With MACE-MPA-0 (machine-learned potential), we obtain for rhombohedral lithium iridium silver oxide (LiIr2AgO6) (R3) (+2% uniaxial deformation along [11-20], cell otherwise fixed) an energy relative to the unstrained cell of 3.398 meV/atom and a uniaxial stress, positive in tension of 4.888 GPa.

Calculations on orthorhombic Cu2ZnGeTe4 (Ama2) (+1.5% uniaxial deformation along [010], cell otherwise fixed) with r²SCAN yield an energy relative to the unstrained cell of 1.667 meV/atom and a uniaxial stress, positive in tension of 1.378 GPa.